Computed values

formula & space group & case & theory & remark & result \\
\hline
IrRh & Pmmn & neutral antisite Ir on the Rh sublattice (Ir_Rh), 32-atom cell, Ir-rich & r²SCAN & - & defect formation energy 0.0 eV \\
Ge3SSeTe & P1 & neutral S monovacancy (V_S) (site 1 of 2), 36-atom cell, from the pure elements & DFT-LDA & doubtful: it includes the strain energy of another functional's geometry & defect formation energy 2.5 eV \\
double perovskite Sr2LuBiO6 & - & (010) surface plane, 11.9 Å film & HSE & - & surface energy 1.2 J/m² \\
YAgSn2S4 & P2/m & - & HSE & - & calculated band gap 1.2 eV \\